subsurface interstitial B under the ferromagnetic Co(0001) surface (2.1 B atoms/nm², most stable site up to 2.15 Å deep) was studied in rev-vdW-DF2, where its B local vibrational mode (LVM) frequency, lowest of three, host frozen equals 406 cm-1, its B vibrational frequency (second highest of three modes, frozen lattice) equals 443 cm-1 and its highest of the three vibrational frequencies of B (host atoms fixed) equals 659 cm-1.